α-cristobalite SiO2(101) with 4.9 single silanols per nm², Ru atom (in HORu; bonded to O, and to O of the surface) of the adsorbed product of the step O-Ru(C5H5)* + H2O + H2O → O-Ru(OH)* + CpH + H2O (earlier: RuCp2 binds at O-H and loses Cp as CpH), coverage 0.61 per nm² by r2SCAN ΔSCF on r2SCAN+rVV10 geometries (remark: its lab check passed, but had no case like this; its calibration, in a metal, may not carry over; the product may have lower forms; less sure, as electrons probably drifted into a level that the hole pulls down; about the mean of a spin-split line; functionals disagree widely; less sure for a transition metal in a compound) => Ru 3d5/2 core-level binding energy (CLBE, from the surface's pre-adsorption vacuum level, aligned to one measured peak) 288.35 eV
clean Ru(0001) surface, surface Ru atom (bonded to 9 Ru, and to 2 C of the adsorbate; 0.1 Å above the adsorbate-free surface's top heavy atom; one of 2 alike) beside the adsorbed product of the step Ru(EtCp)2 → Ru(EtCp)* + EtCp*, coverage 0.99 per nm² by RPBE ΔSCF on r2SCAN+rVV10 geometries (remark: its lab check passed, but had no case like this; the product may have lower forms) => binding energy of the Ru 3d5/2 photoemission line (zero at the Fermi level, calibrated using one measured line) 279.70 eV, Ru 3d5/2 BE shift from the substrate signal -0.30 eV